Simulation summary

Rb2W3O9(TeO3) (space group P31c) / r2SCAN meta-GGA / mean phonon frequency (Rb) 59 cm-1 / mean phonon frequency (W) 193 cm-1 / mean phonon frequency (Te) 194 cm-1 / mean phonon frequency (O) 453 cm-1
YRuSi (space group Pnma, No. 62) / r2SCAN meta-GGA / rms displacement along one axis at 0 K (Y) 0.038 Å / rms displacement along one axis at 0 K (Ru) 0.035 Å / rms displacement along one axis at 0 K (Si) 0.048 Å
Ca2Pd2Ge (space group Fdd2, No. 43), holes in the valence band / r²SCAN + spin-orbit coupling (remark: The undoped crystal's own electrons and holes change the coefficient by 10 μV/K or more up to 10²⁰ per cm³ at 300 K, up to 10²¹ at 600 K and up to 10²¹ at 900 K, and the second set's often at heavier doping and lower temperature too. Those values, of which some even have their sign reversed, hang on the overlap, and on giving electrons and holes the same relaxation time. HSE06 gives these bands no gap) / Seebeck coefficient at 600 K (doping 1e+18 per cm³) -9 μV/K / Seebeck coefficient at 600 K (doping 1e+19 per cm³) -9 μV/K / Seebeck coefficient at 600 K (doping 1e+20 per cm³) -5 μV/K / Seebeck coefficient at 600 K (doping 1e+21 per cm³) 31 μV/K
EuBi2O4I (space group P4/mmm) / r2SCAN meta-GGA / net magnetic moment 0.00 μB per atom
CuRhAsO6 (space group P-31c), at 600 K / r2SCAN meta-GGA / frequency below which heat is carried in 100 nm grains (50%) 97 cm-1 / frequency below which heat is carried in 100 nm grains (90%) 277 cm-1
NaHSO4 (space group P21/c) / r2SCAN meta-GGA / energy above hull 0.0 meV/atom / cohesive energy 4.15 eV/atom / density 2.42 g/cm³ [expt.: NaHSO4 (P-1): cohesive energy 651.4 kcal/mol (standard atomization enthalpy); NaHSO4 (triclinic, P-1): density 2.435 g/cm³]
LaAg2O4 (space group C2/c, No. 15), 300 K / r2SCAN meta-GGA / lattice thermal conductivity within one 100 nm grain (a) 6.4 W/(m K) / lattice thermal conductivity within one 100 nm grain (b) 6.4 W/(m K) / lattice thermal conductivity within one 100 nm grain (c) 6.3 W/(m K)
TmAgSe2 (space group P212121) / r2SCAN meta-GGA / elastic constant (C44) 29.5 GPa / elastic constant (C55) 29.7 GPa / elastic constant (C66) 23.5 GPa
SrPtIrO6 (space group P312) / r2SCAN meta-GGA / rms displacement along one axis at 298 K (Sr) 0.089 Å / rms displacement along one axis at 298 K (Pt) 0.069 Å / rms displacement along one axis at 298 K (Ir) 0.070 Å / rms displacement along one axis at 298 K (O) 0.094 Å
Ba2Zn2O2TeSe (space group P3m1) / r²SCAN + spin-orbit coupling / undoped conductivity over relaxation time (600 K) 3e-05 ×10¹⁸ per Ω m s / undoped conductivity over relaxation time (900 K) 0.0025 ×10¹⁸ per Ω m s
SrMgH4 (space group Cmc2_1, No. 36) / r2SCAN meta-GGA / isochoric specific heat at 298 K 0.651 J/(g K)
Ca2NiN2 (space group I4/mmm, No. 139) / r2SCAN meta-GGA / vibrational free energy (50 K) 57 meV/atom / vibrational free energy (100 K) 55 meV/atom / vibrational free energy (200 K) 45 meV/atom / vibrational free energy (298 K) 26 meV/atom / vibrational free energy (600 K) -69 meV/atom / vibrational free energy (1000 K) -252 meV/atom